DFT results

monoclinic HfO2 (space group P21/c), Sr on Hf's site next to W on Hf's site, charge -2, spin 1, about C1 symmetry, nucleus: W with 7 O at 1.95 to 2.24 Å, part of the defect and with the most spin
functional: r2SCAN on HSE06 geometries
remark: transition-metal guests' couplings missed their lab check; the orbital term is left out, and may be large; the isotropic part lacks core polarization; in a test radical the isotropic part was over 25% off the all-electron value
axial hyperfine parameter b for ¹⁸³W (with A∥ = a + 2b): 8.76 MHz